Computed values

r2SCAN+U predicts that the (0 0 1) facet of SrMnO3 (C2221, #20) (top layer SrO, then O and Mn and, on the other side, top layer O, then Mn) has a mean surface energy γ of 1.72 J m-2, an energy of filled surface states above the top of the valence band of 1.23 eV, an offset of the empty surface band minimum below the bulk CBM of 0.38 eV and a directionally averaged mean tensile surface stress f of -0.2 N/m.